First-principles data

## BaK3 in #225
PBE+D4 results
D(E) averaged from about 0.2 eV below to about 0.2 eV above EF: 1.150 states/eV per atom

## Ti2TaNbN4 in #10, at 8 gigapascals
PBEsol results
D(E) averaged from about 0.2 eV below to about 0.2 eV above EF: 0.429 states/eV per atom

## ZrAl2Pb in #25
PBE results
D(E) averaged from about 0.2 eV below to about 0.2 eV above EF: 0.459 states/eV per atom

## TlAsGe2N4 in I-4, at 8 GPa
PBEsol results
D(E) averaged from about 0.2 eV below to about 0.2 eV above EF: 0.488 states/eV per atom

## MnP-type iron arsenide in #62
PBEsol results
remark: doubtful
D(E) averaged from about 0.2 eV below to about 0.2 eV above EF: 0.341 states/eV per atom

## TaMo3As4 in #187
PBEsol results
D(E) averaged from about 0.2 eV below to about 0.2 eV above EF: 0.390 states/eV per atom

## InPbSi in #194, at 1.5 gigapascals
PBE results
D(E) averaged from about 0.2 eV below to about 0.2 eV above EF: 0.446 states/eV per atom

## CdCu3S4 in #156
LAK results
D(E) averaged from about 0.2 eV below to about 0.2 eV above EF: 0.659 states/eV per atom